Calculations on the interstitial-type Frank partial dislocation in cadmium(II) telluride [No. 216] (Burgers vector 1/3⟨111⟩, line along ⟨110⟩, fault plane (111), lowest core structure found, dipole array with cores 24 Å apart) with dielectric-dependent r2SCAN hybrid on r2SCAN geometries (remark: the same calculation in HSE06 missed its lab check) yield a highest occupied level relative to the bulk VBM, over both cores (bulk band gap 1.82 eV) of 0.30 eV and a lowest unoccupied state above the bulk valence band maximum, over both dislocation cores, for a bulk band gap of 1.82 eV of 1.77 eV. Calculations on the second intermediate of Si-N bond breaking in the aqueous etching of SiCN by H3PO4 (modeled with the Si(NH2)3-N(CH3)SiH3 cluster) (3 further explicit waters, etchant at 1 mol/L, associative path; at this point: adduct) with B3LYP-D4/C-PCM yield an interatomic distance r(Si-N) for the bond to the departing group of 1.973 angstrom, a new-bond length d(Si–O) of 1.643 angstrom and a new bond–leaving group bond angle of 85 degrees. Calculations on the etch step *RuOCl + *Cl → RuOCl2(g) (the Ru is an adatom, and takes Cl from the terrace) on Ru(0001) with 1.0 Cl/nm² on the terrace (1.01 nm² cell) with r2SCAN+rVV10 (remark: not checked against measurements; the open-shell product is less sure) yield an energy change of reaction through to fully separated products of 6.06 eV and a product desorption energy of 5.14 eV. With HSE06 on r2SCAN geometries, we obtain for an In atom (bonded to 6 O; to 5 O without the defect; 3.10 Å from the defect) at an O vacancy (charge 0; the missing O was bonded to 4 In; nearest metals In at 1.8 Å, In at 2.2 Å, In at 2.9 Å, In at 3.0 Å and In at 3.1 Å) in amorphous In2O3 (remark: such values missed their lab check, which had only other elements; a learned potential made the glass; it may ionize in a larger cell; includes a lasting rearrangement of the glass) a C_Q(¹¹⁵In) of 204 MHz. Calculations on an In dangling-bond defect (two In–P back bonds, one In–O) in the interfacial region of Al2O3 on In-terminated InP(001) (0.3 Å into the InP from interface 2, the lower cation-terminated (001) face of InP against Al2O3) with hybrid DFT (HSE06) (remark: one site in one model; one charge is only metastable; the defect moves or rebonds away from this site; this method failed its lab check on Si and SiC; includes rebonding) yield a configuration coordinate displacement ΔQ for the +1/-1 transition of 24.2 amu^½ Å. Calculations on a pair of neutral Ni and In atoms in vacuum (lowest electronic state found) with scalar-relativistic r2SCAN yield a HOMO energy at 1.3 Å of -3.65 eV, a HOMO energy at 1.4 Å of -3.80 eV, a HOMO energy at 1.5 Å of -3.97 eV, a HOMO energy at 1.6 Å of -4.11 eV, a HOMO energy at 1.8 Å of -3.98 eV and a HOMO energy at 2 Å of -3.71 eV. With HSE06 on r2SCAN geometries, we obtain for a Ga atom (bonded to 4 O; 3.86 Å from the defect) at an O vacancy holding one H (charge -1; as H on metal; the missing O was bonded to 3 Ga; nearest metals Ga at 1.8 Å, Ga at 1.9 Å, Ga at 2.2 Å, Ga at 3.3 Å and Ga at 3.9 Å) in a-InGaO (In:Ga = 1:5) (remark: such values missed their lab check; a learned potential made the glass; metals trap two of the electrons, and in HSE06 such forms are almost never as stable as charge +1) a ⁷¹Ga quadrupolar coupling constant C_Q of -15.4 MHz. Calculations on a pair of neutral Ca and Cu atoms in vacuum (lowest electronic state found, classical scattering by the repulsive part of the potential, Ca striking Cu at rest, by laboratory energy) with scalar-relativistic r2SCAN (remark: not checked against measurements) yield a nuclear contribution to the stopping cross section at 163 eV of 247 eV Å², a nuclear contribution to the stopping cross section at 489 eV of 440 eV Å², a nuclear contribution to the stopping cross section at 1631 eV of 783 eV Å² and a nuclear contribution to the stopping cross section at 4892 eV of 1170 eV Å². With r2SCAN+rVV10, we obtain for the etch step (*Si)2(*SiH)SiH + H2O(g) → (*Si)(*SiH)SiH(OH) + *SiH (H2O breaking the Si-Si back bond) on Si(100)(2×1)-H, one H atop each dimer atom (1.18 nm² cell) a length of the newly formed Si-O bond in the product of 1.66 angstrom and a length of the newly formed Si-H bond in the product of 1.49 angstrom. Calculations on amorphous indium gallium zinc oxide (In:Ga:Zn = 3:1:2 in atomic ratio) with interstitial hydrogen (168-atom sample no. 3) with hybrid DFT (HSE06) (remark: a learned potential made the glass; not checked against measurements; the RPA puts such levels lower in energy) yield a charge transition level ε(+1/-1) below the CBM using the lowest-energy site of each charge state (-1 state restricted to the hydride) of -1.03 eV. With r2SCAN+rVV10 on rescaled rev-vdW-DF2 geometries, we obtain for an interstitial N atom beneath the tetragonal WSi2(112) surface with Si termination (1.2 N atoms/nm², most stable site 2.15 to 4.3 Å deep) (remark: the same calculation in rev-vdW-DF2 missed its lab check on pure metals) a solution energy of nitrogen with respect to gaseous NH3 less 3/2 H2 (exothermic negative) of 3.03 eV and an energy relative to adsorbed N of 3.10 eV. With DFT (r2SCAN), we obtain for an O atom (neighbours In at 2.07 Å (which has 5 O), Zn at 2.12 Å (4 O), In at 2.21 Å (6 O), In at 2.55 Å (5 O); 2.93 Å from the defect) at an O vacancy (charge +2; the missing O was bonded to 3 In; nearest metals In at 1.9 Å, In at 2.1 Å, In at 2.6 Å, Zn at 2.9 Å and Zn at 3.3 Å) in a-InZnO (In:Zn = 1:1) (remark: not checked against measurements; a learned potential made the glass; without the cell's charged background, about 0.2 eV higher per unit of positive charge; with the core hole its sign may differ) an initial-state ΔBE(O 1s) vs. the O mean in the defect-free film of 0.22 eV and an initial-state O 1s core-level shift (CLS) from the same atom's binding energy in the pristine structure of 0.45 eV. Calculations on an In atom (neighbours O at 2.09, 2.13, 2.18, 2.18, 2.19 and 2.19 Å; nearest metal Zn at 2.96 Å; 4.18 Å from the defect) at interstitial H (charge 0; as H on metal; nearest metals Zn at 1.7 Å, Zn at 1.8 Å, Ga at 2.6 Å, Ga at 3.3 Å and Zn at 3.3 Å) in low-density non-crystalline InGaZnO4 (mass density 5.53 g/cm³) with LAK on r2SCAN geometries (remark: a learned potential made the glass; the isotropic part lacks core polarization; this form is never the stable one in HSE06) yield an isotropic hyperfine constant A_iso of ¹¹⁵In of -84.5 MHz, a principal value of A(¹¹⁵In) with the smallest magnitude of -72.6 MHz, a principal value of A(¹¹⁵In) with the second-largest magnitude of -88.6 MHz and a ¹¹⁵In hyperfine interaction along the principal axis of strongest coupling of -92.2 MHz. With ωB97M-V/SMD//B3LYP-D4, we obtain for neutral hydrolysis of the Si–C bond of the SiC or SiCO model cluster SiF3-CH(SiH3)2 in water (3 further explicit waters, in pure water, a second alternative to the lowest path found, associative path) (remark: this method missed its lab check) a largest free energy barrier at 25 °C measured from the reactants or any preceding minimum of 159.7 kJ mol⁻¹. With harmonic transition-state theory on optB88-vdW//rev-vdW-DF2, we obtain for the surface step CH3C(O)CHCHCHCH* + O* → CH3C(O)CHCCHCH* + OH* on the (111) face of iridium (remark: the same calculation in rev-vdW-DF2 missed its lab check on barriers) a log₁₀(k_1/s⁻¹), forward step, per site with θ = 1 for each adsorbed reactant, T = 200 °C of -0.2, a log₁₀(k_1/s⁻¹), forward step, per site with θ = 1 for each adsorbed reactant, T = 300 °C of 2.2, a log₁₀(k_1/s⁻¹), forward step, per site with θ = 1 for each adsorbed reactant, T = 400 °C of 3.9 and a common logarithm of the rate constant of the back reaction in s⁻¹ per site, at 300 °C and unit coverages of 1.9. Calculations on Mo interstitial in a-Hf41Si11N48 (relaxed from the largest voids, mean over sites) with DFT (r2SCAN) (remark: not checked against measurements; a learned potential made the glass) yield a solution energy with respect to elemental bulk Mo of 1.34 eV. With DFT (r2SCAN), we obtain for Ti_i diffusion in ditungsten nitride [No. 141] a QTAIM charge of Ti in the ground-state configuration of 1.38 e, a μ(Ti) in the lowest-energy state of 0.0 μB, a ΔV_rel (ground state) of 24.6 Å³, a shortest Ti-N distance in the lowest-energy state of 2.05 angstrom and a shortest Ti-W distance in the lowest-energy state of 2.31 angstrom. Calculations on Te_S defect in a free-standing 1T-HfS2 monolayer with r2SCAN+rVV10+SOC (remark: one charge is never the lowest in HSE06 (negative U); such values missed their lab check) yield a (+2/+1) defect level above the top of the valence band of -0.49 eV, a (+2/+1) defect level below the bottom of the conduction band of 2.06 eV and a charge-state transition energy E(+2/+1) on the absolute vacuum scale of -7.14 eV. Calculations on the third transition state in the aqueous cleavage of the Si-N bond of Si(NH2)3-N(CH3)SiH3 (a cluster model of SiCN) by HF2⁻ (3 further explicit waters, etchant at 1 mol/L, associative path; at this point: H transfer) with ωB97M-V/SMD//B3LYP-D4 yield a bond order (Wiberg) of the Si–N linkage to the departing fragment of 0.39, an IAO net charge q(Si) of the central atom of 1.77 e and an IAO charge on the leaving N of -0.82 e. Calculations on a defect pair of H in an interstitial position and a Cu vacancy (H_i–V_Cu) in red copper oxide [No. 224] (charge 0) with DFT (r2SCAN) yield a Bader charge on a single O atom at 1.2 Å from the defect centre of -1.22 e, a Bader charge on a single O atom at 1.4 Å from the defect centre of -1.11 e, an avg. Bader charge (3 Cu sites, 2.6 Å from defect center) of 0.55 e, an avg. Bader charge (3 Cu sites, 2.8 Å from defect center) of 0.54 e, an avg. Bader charge (6 Cu sites, 3.1 Å from defect center) of 0.56 e and a Bader charge on a single O atom at 3.5 Å from the defect centre of -1.10 e. With hybrid DFT (HSE06), we obtain for a defect pair of H in an interstitial position and C at the O position (H_i–C_O) in alpha-aluminum(III) oxide [No. 167] (in its lowest form at each charge) (remark: the supercell may bias an open shell's anisotropy; not checked against measurements) a slope of the defect formation energy versus biaxial strain in the (001) plane (tensile positive) for charge state 0 of -114 meV/%, a dE_f/dε for uniaxial stress ∥ [100] (ε > 0 in tension, q = 0, min. over orientations) of -64 meV/% and a strain derivative of the defect formation energy for uniaxial stress along [100] (tensile strain positive), charge state 0, maximum over defect orientations of -17 meV/%. With optB88-vdW//rev-vdW-DF2, we obtain for breakdown of CHC already adsorbed on Al/Rh-terminated RhAl(110) into CH* and adsorbed C (remark: not checked against measurements) a reaction energy at infinite separation of the adsorbed species of 1.45 eV. With rev-vdW-DF2, we obtain for 3-layer WSe2 with AbA CaC AbA stacking (sites lettered from the bottom, anions in capitals) (remark: not checked against measurements) an in-plane lattice constant held at the single-layer value of 3.299 angstrom, a per-interface interlayer cohesive energy of 22.38 meV/Å^2, an electrostatic potential step Δφ across the slab (vacuum above minus below) of 0.0 mV and a 2D electric polarization along the upward surface normal of 0.000 pC/m. Calculations on a Ga atom (bonded to 4 O; to 5 O without the defect; 3.70 Å from the defect) at interstitial H (charge -1; as H on metal; nearest metals Ga at 1.8 Å, Zn at 1.9 Å, In at 2.0 Å, Ga at 3.3 Å and Zn at 3.7 Å) in amorphous InGaZnO_x (In/Ga/Zn molar ratio 2/2/1) with HSE06 on r2SCAN geometries (remark: such values missed their lab check; a learned potential made the glass; usually not the lowest form at this charge) yield a ⁷¹Ga quadrupolar coupling constant C_Q of -10.1 MHz. Calculations on an O atom (bonded to 1 In and 3 Zn; 3.30 Å from the defect) at an O vacancy (charge 0; the missing O was bonded to 4 Zn; nearest metals Zn at 1.5 Å, Zn at 1.9 Å, Zn at 2.2 Å, Zn at 2.3 Å and Zn at 3.3 Å) in a-InZnO (In:Zn = 1:3) with LAK on r2SCAN geometries (remark: such values missed their lab check; a learned potential made the glass; includes a lasting rearrangement of the glass) yield a C_Q (e²qQ/h) of ¹⁷O of -2.18 MHz. With r2SCAN on r2SCAN+rVV10 geometries, we obtain for an N atom (in C4H12N2Sn; bonded to 2 C and Sn) of reacted Sn(NMe2)4 (split into C4H12N2Sn (on Mo) and 2 × C2H6N (on Mo)) on bare (110)-oriented molybdenum surface (coverage 0.89 per nm²) (remark: other products may be lower) an initial-state Bader charge of N (no core hole) of -1.24 e. Calculations on an extra Al atom in amorphous Ta75Si25 (relaxed from the largest voids, mean over sites) with DFT (r2SCAN) (remark: a learned potential made the glass) yield a Q_B(Al) at the TS of the lowest-E_a hop of 0.93 e, an atoms-in-molecules (AIM) volume of Al at the saddle of the easiest diffusion jump of 10.0 Å³, a magnetic moment on Al at the transition state for the lowest-energy-barrier hop of 0.0 μB and a shortest interatomic distance to Al at the saddle point of the minimum-barrier jump of 2.43 angstrom. With r2SCAN+rVV10, we obtain for ZrO2:B (Pca2₁, 12.5% cation-site substitution, 3.12% of O sites vacant for charge balance) (stress-free, one quasi-random Zr28B4O62 cell) (remark: the polar phase is strongly distorted) an effective coordination number around B of 3.0, an average bond distance of B to its bonded neighbors of 1.383 angstrom, an effective coordination number around Zr of 6.5, an average bond distance of Zr to its bonded neighbors of 2.137 angstrom, an effective coordination number around O of 2.8 and an average bond distance of O to its bonded neighbors of 1.984 angstrom. Calculations on the gas-phase reaction CH3N(CH3)CH2CH2NCH2 → CH3N(CH3)CHCH2 + CH2NH with PBE0-D3(BJ) (remark: not checked against measurements) yield a ΔH_298K of reaction of 61.3 kJ mol⁻¹ and a reaction entropy at 298 K and 1 bar of 175 J/(mol K). Calculations on Ag_Pd in Pd(111) (site depth 2.3 Å) with BEEF-vdW on rescaled rev-vdW-DF2 geometries (remark: the same calculation in rev-vdW-DF2 missed its lab check on pure metals) yield a substitutional energy of Ag at the Pd site (μ_Ag and μ_Pd from the pure solids) of -0.12 eV and a solute segregation energy (zero at the corresponding site 4.5 Å deep, negative where this site is more stable) of -0.06 eV. Calculations on the reaction NH* + O* → OH* + N* on Sc/Si-terminated ScSi(010) (axes c < a < b) with harmonic transition-state theory on RPBE//rev-vdW-DF2 (remark: the program warned about an electronic state; a lower minimum lies just before the saddle) yield a log₁₀(k_1/s⁻¹), forward step, per site with θ = 1 for each adsorbed reactant, T = 200 °C of 11.0, a log₁₀(k_1/s⁻¹), forward step, per site with θ = 1 for each adsorbed reactant, T = 300 °C of 11.3 and a log₁₀(k_1/s⁻¹), forward step, per site with θ = 1 for each adsorbed reactant, T = 400 °C of 11.5. Calculations on the aqueous Si–Ge cleavage reaction between HF2⁻ and Si(OSiH3)2(GeH3)-GeH3 (a molecular model of SiGe with a native oxide overlayer) (3 further explicit waters, etchant at 1 mol/L, associative path) with ωB97M-V/SMD//B3LYP-D4 (remark: this method missed its lab check; the change with temperature is unreliable; ωB97M-V's barriers for Ge and SiGe are far above those from measured etch rates) yield a largest free energy barrier at 80 °C measured from the reactants or any preceding minimum of 60.5 kJ mol⁻¹ and a log10 of the pseudo-first-order Eyring rate constant per bond in s⁻¹ at 80 °C and 1 mol/L etchant of 3.9.